{"formula": "Mo((CH3)3CN)2(CH3NCH2)(N(CH3)2) adsorbed on Mo(110) precovered with 24.0 B per nm²", "case": "1.75 nm² cell", "xc": "rev-vdW-DF2", "remark": "the search may have missed a lower arrangement of the layer", "net Bader charge of the adsorbate [e]": -1.46, "adsorption-induced work function shift Δφ [eV]": -1.75, "highest-frequency harmonic mode of the adsorbate [cm^-1]": 3086}
{"formula": "Zn-doped Σ3 (112)[1-10] symmetric tilt grain boundary of fcc Cu", "case": "1.6 solute atoms per nm²", "xc": "DFT-PBEsol", "remark": "the same calculation in r2SCAN missed its lab check", "lowest segregation energy E_seg,min with respect to the most stable solute site in bulk Cu (negative if bound) [eV]": -0.07}
{"formula": "gas-phase dissociative ionization e⁻ + AlMe2(OH2) → AlMe2⁺ + H2O + 2 e⁻", "xc": "B2GP-PLYP-D3(BJ)//ωB97X-D3(BJ)", "remark": "not checked against measurements", "thermodynamic threshold energy at 0 K [eV]": 6.59}
{"formula": "bare TiN(100)", "case": "reaction Ru(PhEt)(Et-chd) → Ru(PhEt)* + Et-chd* (Ru(PhEt)(Et-chd) = (1-ethyl-1,4-cyclohexadiene)(ethylbenzene)ruthenium) at a full inhibitor layer of trimethoxy(propyl)silane (bound by Si(nPr)(OMe)3 → SiC5H13O2* + CH3O*; 1.7 per nm²), less one molecule per cell,, 1.78 nm² cell, gas at 10 Pa", "xc": "transition-state theory on rev-vdW-DF2//r2SCAN+rVV10", "remark": "not checked against measurements; a by-product's leaving isn't counted; from a constrained structure, not a true saddle; the top may be a constrained point on the way into the layer; with estimated vibrations", "log10 of the net turnover frequency in s⁻¹ at 150 °C, neglecting competing reactions": -4.4, "log10 of the net turnover frequency in s⁻¹ at 250 °C, neglecting competing reactions": -3.5, "log10 of the net turnover frequency in s⁻¹ at 350 °C, neglecting competing reactions": -2.8}
{"formula": "gaseous CMe2⁻", "case": "doublet, anion of: dimethylcarbon", "xc": "ωB97X-D3(BJ)", "C-C distance (center to ligand) [Å]": 1.508, "C-C-C angle (at the central atom) [degrees]": 107}
{"formula": "Al2O3 (aluminum oxide)", "case": "knocked-on oxygen atom, corundum structure, bonded to 4 Al, 190-atom cell at 0 K, kicked about 3° off [-1010], 48° from pointing at a bonded neighbour, on a line that passes 0.1 Å from the O atom 2.5 Å ahead, one trajectory after a recoil of 22.6 eV", "xc": "r2SCAN molecular dynamics", "time at which the potential energy reaches its maximum [fs]": 60.3, "PKA displacement at the potential energy maximum [Å]": 2.03, "minimum Al–Al distance reached in the cell [Å]": 2.43, "minimum Al–O distance reached in the cell [Å]": 1.47, "minimum O–O distance reached in the cell [Å]": 1.36}
{"formula": "gas-phase reaction MoCpMe(CO)3 + SiH4 → MoCpH(CO)3 + SiH3Me", "xc": "PBE0-D3(BJ)", "remark": "not checked against measurements", "298 K reaction enthalpy [kJ/mol]": -81.9, "entropy of reaction at 298 K and 1 bar [J/(mol K)]": 29}
{"formula": "4H-silicon carbide", "case": "substitutional Ca impurity at the Si site (Ca_{Si}), on the 2a site with 4 C neighbours at a mean 1.88 Å, with the pure elements as reservoirs", "xc": "r2SCAN with HSE06 band edges", "remark": "not converged with the cell's size; not checked against measurements", "defect formation energy E^f for a mid-gap Fermi level [eV]": 5.48, "thermodynamically stable charge state at E_F = E_VBM + E_g/2 [e]": -1}
{"formula": "sinoite (disilicon dinitride oxide)", "case": "oxygen divacancy (V_{O}–V_{O}), charge +1, spin 1/2, about Cs symmetry, nucleus: Si with 1 O at 1.63 Å and 3 N at 1.72 to 1.75 Å, 2.99 Å from the atom with the most spin, mean of 2 alike", "xc": "DD-PBE0 on HSE06 geometries", "remark": "this charge is never the stable one", "atomic spin population (Voronoi partitioning) [electrons]": 0.004}
{"formula": "AuCu3-type YIn3", "case": "r2SCAN structure", "xc": "HSE06 + Boltzmann transport with a constant mean free path", "remark": "not checked against measurements", "three-axis-averaged transverse orbital Δρ/ρ(0) at Bℓ = 100 T nm (ℓ the mean free path) [%]": 1.6, "three-axis-averaged transverse orbital Δρ/ρ(0) at Bℓ = 1000 T nm (ℓ the mean free path) [%]": 37, "orbital Δρ/ρ (B ∥ I, three-axis average, Bℓ = 100 T nm) [%]": 1.2, "orbital Δρ/ρ (B ∥ I, three-axis average, Bℓ = 1000 T nm) [%]": 22}
{"formula": "Ni_3 on clean InP(110)", "case": "lowest form found, including any reaction with the surface", "xc": "rev-vdW-DF2", "remark": "the same calculation in r2SCAN+rVV10 missed its lab check; an atom lies within the surface; it reacts with the surface, and a lower structure may well be missing", "E_b/n relative to isolated adatoms (positive = attractive) [eV]": 0.66, "formation energy per atom with respect to bulk metal [eV]": 0.31}
{"formula": "gas-phase protolysis NiCp2 + N2H4 → Ni(NH2NH)Cp + CpH", "xc": "transition-state theory with Eckart tunneling on ωB97M-V//ωB97X-D3(BJ)", "remark": "this method missed its lab check on rates; needs a change of spin, so may be far slower", "triplet-channel log₁₀[k_∞(100 °C)/(cm³ molecule⁻¹ s⁻¹)]": -32.4, "triplet-channel log₁₀[k_∞(200 °C)/(cm³ molecule⁻¹ s⁻¹)]": -28.4, "triplet-channel log₁₀[k_∞(300 °C)/(cm³ molecule⁻¹ s⁻¹)]": -25.7, "triplet-channel log₁₀[k_∞(400 °C)/(cm³ molecule⁻¹ s⁻¹)]": -23.8}